{"formula": "a 6-atom Au cluster on bare Si(100), with buckled dimers (p(2×2))", "xc": "r²SCAN+rVV10", "remark": "this method missed its lab check; reactions weren't searched for, so a lower one may exist", "energy of a form that breaks surface bonds, relative to the lowest intact form [eV]": -0.57}
{"formula": "a 6-atom Ru cluster on α-cristobalite SiO2(101) with 4.9 F per nm²", "xc": "r²SCAN+rVV10", "remark": "this method missed its lab check; reactions weren't searched for, so a lower one may exist", "energy of a form that breaks surface bonds, relative to the lowest intact form [eV]": -0.83}
{"formula": "cluster of 3 Ru atoms on the bare TiC(100) surface", "xc": "r²SCAN+rVV10", "remark": "this method missed its lab check; reactions weren't searched for, so a lower one may exist", "energy of a form that breaks surface bonds, relative to the lowest intact form [eV]": -0.52}
{"formula": "3-atom Mo cluster on the Al(111) surface", "xc": "r²SCAN+rVV10", "remark": "this method missed its lab check; reactions weren't searched for, so a lower one may exist", "energy of a form that breaks surface bonds, relative to the lowest intact form [eV]": -2.17}
{"formula": "Rh4 cluster on freestanding monolayer MoS2 with one in 16 top S atoms missing", "xc": "r²SCAN+rVV10", "remark": "this method missed its lab check; reactions weren't searched for, so a lower one may exist", "energy of a form that breaks surface bonds, relative to the lowest intact form [eV]": -0.92}
{"formula": "a 4-atom Ti cluster on bare tetragonal W2N(001), of the β-Mo2N type", "xc": "DFT (PBEsol)", "remark": "the surface is metastable, as it has a lower form; the same calculation in r2SCAN+rVV10 missed its lab check; reactions weren't searched for, so a lower one may exist", "energy of a form that breaks surface bonds, relative to the lowest intact form [eV]": -0.82}
{"formula": "cluster of 4 molybdenum atoms on an octahedrally coordinated (1T) PtSe2 monolayer", "xc": "r²SCAN+rVV10", "remark": "this method missed its lab check; reactions weren't searched for, so a lower one may exist", "energy of a form that breaks surface bonds, relative to the lowest intact form [eV]": -7.06}
{"formula": "Ir_5 cluster on TiN(111) with O at 100% of the next-layer N sites", "xc": "r²SCAN+rVV10", "remark": "an idealized termination; this method missed its lab check; reactions weren't searched for, so a lower one may exist", "energy of a form that breaks surface bonds, relative to the lowest intact form [eV]": -1.11}